compound & system & method & remark & Zn 1s XPS binding energy shift (initial-state approximation) referenced to the mean of all Zn sites in the defect-free film [eV] & initial-state chemical shift of the Zn 1s XPS binding energy from the same atom's defect-free value [eV] \\
\hline
low-density amorphous InGaZnO4 (5.53 g/cm³) & Zn atom (bonded to 4 O; 3.24 Å from the defect) at an O vacancy holding one H (charge -1; as H on metal; the missing O was bonded to 1 Ga and 2 Zn; nearest metals Zn at 1.8 Å, Zn at 2.5 Å, Ga at 2.7 Å, Zn at 3.4 Å and Ga at 3.8 Å) & r2SCAN meta-GGA & not checked against measurements; a learned potential made the glass; metals trap two of the electrons, and in HSE06 such forms are almost never as stable as charge +1; without the cell's charged background, about 0.2 eV higher per unit of positive charge; with the core hole its sign may differ & -0.26 & 0.15 \\